LiCoPdO$_{4}$ in Imma, no. 74; r2SCAN+U; electron effective mass: 0.83 m_e
InAt in Cmcm, no. 63; r2SCAN+rVV10; electron effective mass: 0.17 m_e